Computed values

BaCu2As2 (space group I4/mmm), (101) surface, 3.9 Å film by PBEsol => density of electronic states g(E) within roughly 0.2 eV on either side of the Fermi level 0.344 states/eV per atom
AlTa₆SiC₄ (space group P6̄m2, hexagonal), neutral interstitial Al (Alᵢ), calculated in a cell of 48 atoms by PBEsol => density of electronic states g(E) within roughly 0.4 eV on either side of the Fermi level 0.383 states/eV per atom
LaNbO₄ (lanthanum niobate) (space group I4₁/a, tetragonal), (001) face, slab thickness = 5.8 Å by PBEsol => γ_surf 0.70 J/m²
ordered PbTe₀.₅S₀.₅ (space group R3̄m, rhombohedral), (112̄0) face, slab thickness = 4.4 Å by r²SCAN => ionization potential 4.95 eV
wurtzite AlN (space group P63mc), neutral N interstitial, 48-atom cell by HSE06@PBE => computed widest DOS gap near the Fermi level E_F 2.146 eV, computed E_LUMO − E_HOMO 2.066 eV, total magnetic moment per cell 1 μB, highest spin moment of any atom 0.204 μB [measured: undoped AlN (hexagonal, P63mc): band gap 6.0 eV]
ordered Sn₀.₅Ge₀.₅ (space group R3̄m, rhombohedral), substitutional Ga on the Sn site (Ga_Sn), 1 of 14 replaced by BLYP (remark: doubtful: it includes the strain energy of another functional's geometry) => substitution energy E_sub -0.21 eV
α-lead(II) oxide by PBE => computed band gap E_g 1.30 eV [measured: band gap 1.92 eV (α-PbO litharge, tetragonal)]
InAgRbCsBr₆ (space group F4̄3m, cubic) by MACE-MPA-0 (machine-learned potential) (remark: doubtful: the cell and its end members may not have kept one structure) => mixing energy relative to Cs₂AgInBr₆ and Rb₂AgInBr₆ in the Fm3̄m structure 0.491 meV atom⁻¹
TiGeSi₂N₄O₂ (space group P1, triclinic) by PBEsol => computed band gap E_g 2.62 eV
InBi₂SbS₂Te₄ (space group Pm, monoclinic), 2D sheet, 2 monolayers by r2SCAN+D4 (remark: doubtful) => ionization potential 5.13 eV
zinc-blende aluminum phosphide (space group F4̄3m, cubic), (110) face, slab thickness = 3.9 Å by r2SCAN+rVV10 => γ_surf 0.94 J/m²
Rb₂MoO₄ (rubidium molybdate) (space group P1̄, triclinic), substitutional vanadium on the Mo site, 1 of 4 replaced by PBEsol => lattice parameter a 6.218 angstrom, unit-cell edge length b 7.075 angstrom, unit-cell edge length c 7.806 angstrom, average nearest-neighbor distance at the 4-coordinate dopant site 1.716 angstrom, change in average atomic volume -0.712 %
In₃La, (111) surface slab, about 8 Å thick, with lead in place of the outermost indium by rev-vdW-DF2 => computed band gap E_g 0.00 eV
AlGa₂InP₄ (space group R3m, rhombohedral) by PBEsol => lattice parameter a 3.926 angstrom, unit-cell edge length c 77.23 angstrom
NbTaN (space group P3m1, trigonal), (112̄0) face, slab thickness = 4.6 Å by r2SCAN+SOC => density of electronic states g(E) within roughly 0.2 eV on either side of the Fermi level 0.639 states/eV per atom
In₂NP (space group P3m1, trigonal), (112̄0) face, slab thickness = 5.8 Å by PW91 => γ_surf 0.57 J/m²
W₂NbTa₃C₆ (space group P6̄2m, hexagonal) by PBE => density of electronic states g(E) within roughly 0.4 eV on either side of the Fermi level 0.611 states/eV per atom
SiGe₂N₄ (space group P2₁/m, monoclinic), (010) face, slab thickness = 6.0 Å by LDA (remark: doubtful: it includes the strain energy of another functional's geometry) => γ_surf 2.48 J/m²
LuN (space group Fm-3m), (001) surface, 14.3 Å film by HSE06 => ionization potential 3.85 eV
Pt₄SSe₄Te₃ (space group P3m1, trigonal), neutral vacancy on the Se sublattice (V_Se) (site 3 of 4), calculated in a cell of 36 atoms by PBE+D3(BJ) => density of electronic states g(E) within roughly 0.4 eV on either side of the Fermi level 0.363 states/eV per atom
Sn₃Ge₄Si₅ (space group P3m1, trigonal) by r²SCAN => lattice parameter a 4.085 angstrom, unit-cell edge length c 20.30 angstrom
SnCdS₂ (space group P4/mmm, tetragonal), (110) face, slab thickness = 8.4 Å by PBEsol => density of electronic states g(E) within roughly 0.2 eV on either side of the Fermi level 0.106 states/eV per atom
InGa2As3 (space group Cmc21), (010) surface, 3.5 Å film by PBEsol => computed minimum direct energy gap 1.704 eV
PdNiSi2 (space group Pmn21), (100) surface, 10.1 Å film by PBE => density of electronic states g(E) within roughly 0.2 eV on either side of the Fermi level 0.394 states/eV per atom